According to rVV10, monoclinic Ba2Ca2IBr7 in Cm, no. 8 has an energy of formation of -2.32 eV/atom.
According to DFT (PBEsol), orthorhombic SrYAgSeTe2 in Cmcm, no. 63 has an energy of formation of -1.33 eV/atom.
According to PET-OMat-S (machine-learned potential), K2LiAs in R3m (remark: doubtful: it relaxed to a cell whose proportions differ from the given one's by over 8%) has an energy of formation of -0.40 eV/atom.
According to DFT-LDA, tetragonal Cs2TiBr5I in I4mm, no. 107 has an energy of formation of -1.87 eV/atom.
At the TM level, CdF2 in Pnma shows an energy of formation of -2.32 eV/atom. Experiment gives CdF2 (C1 (fluorite), Fm-3m) a formation enthalpy of -700.4 kJ/mol (298.15 K).
According to DFT (PBEsol), Ga3BP3Sb in Amm2 has an energy of formation of -0.19 eV/atom.
At the r2SCAN+rVV10 level, monoclinic ZrTi2S5Se in Cm, no. 8 shows an energy of formation of -1.62 eV/atom.
According to rev-vdW-DF2, YB2C2 in I4/mcm has an energy of formation of -0.51 eV/atom.
According to DFT-LDA, trigonal Ga3Al3P2Sb4 in P3m1, no. 156 (remark: doubtful: it includes the strain energy of another functional's geometry) has an energy of formation of -0.15 eV/atom.
According to N12, monoclinic Ta6C5 in C2/m, no. 12 has an energy of formation of -0.74 eV/atom.
According to HSE06 hybrid DFT, tetragonal Nb3Ru2Cu in P4/mmm, no. 123 (remark: doubtful: it includes the strain energy of another functional's geometry) has an energy of formation of -0.13 eV/atom.
According to r2SCAN meta-GGA, PbBiO2F in P21/m has an energy of formation of -1.66 eV/atom.